{"formula": "film of La2BiO2(101) (I4/mmm) on GaP(100) (F-43m)", "xc": "r²SCAN+rVV10", "closest atomic contact across the interface [angstrom]": 1.91, "dipole potential step across the interface [eV]": -2.92}
{"formula": "film of Ag(110) (Fm-3m) on Ca3SnO(110) (Pm-3m)", "xc": "r²SCAN+rVV10", "remark": "this method failed a lab check: work of separation", "work of interfacial separation [J/m^2]": 1.52}
{"formula": "Pnma BaCu2S2(001) on Pnma BaCu2Se2(001)", "xc": "r²SCAN+rVV10", "work of interfacial separation [J/m^2]": 1.85, "closest atomic contact across the interface [angstrom]": 2.28, "dipole potential step across the interface [eV]": -0.0517}
{"formula": "In0.125Ga0.875N/GaN heterojunction, coherently strained to (0001)-oriented Al0.5Ga0.5N", "xc": "HSE06+SOC", "remark": "this method failed a lab check: barrier for holes", "valence band step from GaN to In0.125Ga0.875N [eV]": 0.166}
{"formula": "Ru(10-10) (P63/mmc) contact on PbTiO3(100) (P4mm)", "xc": "r²SCAN+rVV10 with HSE06 band edges", "remark": "this method failed a lab check: a barrier's change between two metals on one substrate", "n-type Schottky barrier height [eV]": 0.868, "p-type Schottky barrier height [eV]": 1.99}
{"formula": "tetragonal zinc phosphide", "xc": "an optimally tuned hybrid (PBE-based)", "tuned short-range exact-exchange mixing parameter [%]": 23.9, "quadratic spread of the Wannier function used to tune the functional [Å²]": 3.00}
{"formula": "Ni(111) bonded to rock salt-type CaO(001)", "xc": "r²SCAN+rVV10", "equilibrium interface separation d_eq [angstrom]": 2.45}
{"formula": "F-43m ZnS(111)A on P-3m1 SnSe2(0001)", "xc": "r²SCAN+rVV10 with HSE06 band edges", "valence band step from SnSe2 to ZnS [eV]": 0.629, "conduction band step from SnSe2 to ZnS [eV]": 2.76}
{"formula": "Re2Si", "sg": "P-62m, #189", "xc": "r²SCAN", "K_0 [GPa]": 305}
{"formula": "monolayer WS2 on ZrSiTe", "xc": "r²SCAN+rVV10 with HSE06 band edges", "remark": "this method failed a lab check: a barrier's change between two contacts, against spectra", "n-type Schottky barrier height [eV]": 1.11, "p-type Schottky barrier height [eV]": 0.958}
{"formula": "Ni3Mo2P", "sg": "R-3m, #166", "xc": "r²SCAN", "K_0 [GPa]": 272}
{"formula": "Pm-3m NdCd(111) on R-3c GaF3(01-12)", "xc": "r²SCAN+rVV10 with HSE06 band edges", "remark": "this method failed a lab check: a barrier's change between two metals on one substrate; 4f levels left out", "n-type Schottky barrier height [eV]": 0.117, "p-type Schottky barrier height [eV]": 7.64}
{"formula": "film of ZnS(110) (F-43m) on CsS(011) (Immm)", "xc": "r²SCAN+rVV10", "work of interfacial separation [J/m^2]": 0.204, "closest atomic contact across the interface [angstrom]": 3.55, "dipole potential step across the interface [eV]": 0.762}
{"formula": "Fm-3m Rh(100) on P42/n Zr3Ge(100), fit 2", "xc": "r²SCAN+rVV10", "work of interfacial separation [J/m^2]": 5.23, "closest atomic contact across the interface [angstrom]": 2.44, "ΔΦ (Rh relative to Zr3Ge) [eV]": 1.36}
{"formula": "film of SrRuO3(010) (Pnma) on ZnS(100) (F-43m)", "xc": "r²SCAN+rVV10", "remark": "this method failed a lab check: work of separation", "work of interfacial separation [J/m^2]": 1.56}
{"formula": "P6222 NbSi2(0001) on Fd-3m Ge(100), fit 3", "xc": "r²SCAN+rVV10", "remark": "this method failed a lab check: work of separation", "work of interfacial separation [J/m^2]": 1.91}
{"formula": "ZnSe/MgS heterojunction, coherently strained to (001)-oriented GaAs", "xc": "HSE06+SOC", "conduction band step from ZnSe to MgS [eV]": 0.582, "valence band step from MgS to ZnSe [eV]": 1.63, "calculated band gap of ZnSe [eV]": 2.32, "calculated band gap of MgS [eV]": 4.53}
{"formula": "1L Sb2Te3 supported on Tl(10-10)", "xc": "r²SCAN+rVV10 with HSE06 band edges", "remark": "this method failed a lab check: a barrier's change between two contacts, against spectra", "n-type Schottky barrier height [eV]": -0.294, "p-type Schottky barrier height [eV]": 1.03}
{"formula": "film of LuS(100) (Fm-3m) on Zn2SnO4(001) (Imma) [spinel (100)]", "xc": "r²SCAN+rVV10", "remark": "this method failed a lab check: work of separation", "work of interfacial separation [J/m^2]": 3.03}
{"formula": "Si0.90625Sn0.09375/Si0.9375Ge0.0625 heterojunction, coherently strained to (001)-oriented Si", "xc": "HSE06+SOC", "conduction band step from Si0.90625Sn0.09375 to Si0.9375Ge0.0625 [eV]": 0.0461, "valence band step from Si0.9375Ge0.0625 to Si0.90625Sn0.09375 [eV]": 0.334, "calculated band gap of Si0.90625Sn0.09375 [eV]": 0.693, "calculated band gap of Si0.9375Ge0.0625 [eV]": 1.07}
{"formula": "GaN(0001)A (P63mc) on ZrO2(111) (Fm-3m), lattice match 2", "xc": "r²SCAN+rVV10 with HSE06 band edges", "valence band step from ZrO2 to GaN [eV]": 1.63, "conduction band step from ZrO2 to GaN [eV]": -0.170, "measured": "the interface of GaN with ZrO2: valence band offset 1 eV (GaN's edge is the higher, film, ZrO2 by atomic layer deposition, XPS), conduction band offset 1.2 eV (ZrO2's edge is the higher, film, ZrO2 by atomic layer deposition, XPS)"}
{"formula": "NaF(100) (Fm-3m) on Rb2PtCl6(100) (Fm-3m)", "xc": "r²SCAN+rVV10 with HSE06 band edges", "valence band step from Rb2PtCl6 to NaF [eV]": -2.21, "conduction band step from Rb2PtCl6 to NaF [eV]": 3.61}
{"formula": "P63/mmc RhTe(10-11) on P63mc AlN(10-10)", "xc": "r²SCAN+rVV10", "remark": "this method failed a lab check: work of separation", "work of interfacial separation [J/m^2]": 1.03}
{"formula": "SnBa11O12", "sg": "Cm, #8", "xc": "GGA-PBEsol", "mass density [g/cm³]": 6.17, "E_hull (compound itself excluded from the hull) [meV/atom]": 15}